Computed values

Q: What does r²SCAN+rVV10 give for cubic KH(100) on top of cubic ZrOS(100)?
A: The work of separation is 1.20 J/m², the shortest distance across is 1.88 Å and the interface dipole is -2.75 eV.